Computed values

[MS0] tetragonal Ru₅Au in No. 123, using the Pt₅Au cell parameters: density of states within about 0.2 eV of the Fermi energy = 1.155 states/eV per atom
[DFT-r2SCAN] monoclinic HfZrGe₂O₈ in No. 6: mean distance d_avg of the 5 nearest atoms from the Ge site = 1.843 Å